Computed values

formula, space group, case, method, remark, result
gallium mononitride, -, "Ru interstitial, charge state 0", r²SCAN, such values missed their lab check; the ground state's spin is unsure, "initial-state N 1s BE shift vs. pristine bulk (one atom, 1.8 Å from defect center) -0.17 eV; initial-state N 1s BE shift vs. pristine bulk (one atom, 2.2 Å from defect center) 0.16 eV; initial-state N 1s BE shift vs. pristine bulk (one atom, 2.3 Å from defect center) 0.17 eV; ΔEB(N 1s) relative to the perfect crystal (initial state, mean of 2 atoms 3.0 Å from the defect centre) -0.13 eV; initial-state N 1s BE shift vs. pristine bulk (one atom, 3.4 Å from defect center) -0.16 eV; ΔEB(N 1s) relative to the perfect crystal (initial state, mean of 2 atoms 3.5 Å from the defect centre) 0.09 eV"
disilicon dinitride oxide, Cmc2₁, "P-for-Si substitution adjacent to a P-for-Si substitution, charge state 0", r²SCAN, such values missed their lab check, "initial-state N 1s BE shift vs. pristine bulk (one atom, 1.4 Å from defect center) -1.32 eV; initial-state N 1s BE shift vs. pristine bulk (one atom, 1.7 Å from defect center) 0.19 eV; initial-state O 1s BE shift vs. pristine bulk (one atom, 1.9 Å from defect center) 0.36 eV; initial-state N 1s BE shift vs. pristine bulk (one atom, 2.1 Å from defect center) 0.12 eV; initial-state Si 2p BE shift vs. pristine bulk (one atom, 2.4 Å from defect center) 0.29 eV; initial-state Si 2p BE shift vs. pristine bulk (one atom, 2.7 Å from defect center) -0.54 eV"
aluminium nitride, -, "B-for-Al substitution adjacent to a S-for-N substitution, charge state -1", r²SCAN, such values missed their lab check, "ΔEB(N 1s) relative to the perfect crystal (initial state, mean of 2 atoms 1.9 Å from the defect centre) -0.57 eV; initial-state N 1s BE shift vs. pristine bulk (one atom, 2.0 Å from defect center) -0.36 eV; ΔEB(N 1s) relative to the perfect crystal (initial state, mean of 2 atoms 4.1 Å from the defect centre) -0.76 eV; initial-state N 1s BE shift vs. pristine bulk (one atom, 4.2 Å from defect center) -1.10 eV; initial-state N 1s BE shift vs. pristine bulk (one atom, 5.0 Å from defect center) -0.59 eV"
boron nitride, F4̄3m, "Mg-for-B substitution adjacent to an O-for-N substitution, charge state 0", r²SCAN, such values missed their lab check, "ΔEB(N 1s) relative to the perfect crystal (initial state, mean of 3 atoms 2.3 Å from the defect centre) -1.64 eV; ΔEB(N 1s) relative to the perfect crystal (initial state, mean of 5 atoms 2.6 Å from the defect centre) 0.30 eV; ΔEB(N 1s) relative to the perfect crystal (initial state, mean of 3 atoms 3.1 Å from the defect centre) 0.26 eV"